Simulation summary

crystal & functional & remark & reaction energy relative to isolated adsorbed species, without coadsorbate interactions [eV] \\
\hline
reaction MoO$_{2}$(CH$_{3}$)Br* + H* → MoO$_{2}$Br* + CH$_{4}$* on the Mo(321) surface & r2SCAN+rVV10//rev-vdW-DF2 & this method puts whole depositions too far uphill & 0.31 \\